Mo(110) with its terrace covered by 0.9 F per nm², etch step *MoO2F + *F → MoO2F2(g) (the Mo is an adatom, and takes F from the terrace), 1.12 nm² cell by r²SCAN+rVV10 -> Mo-F distance at the transition state (a bond that the reaction forms) 2.49 Å, Mo-F distance at the transition state (a bond that the reaction breaks, shortest of 3) 2.08 Å, Mo-F distance at the transition state (a bond that the reaction breaks, longest of 3) 3.46 Å, lower bound on the transition state's imaginary frequency 195 cm-1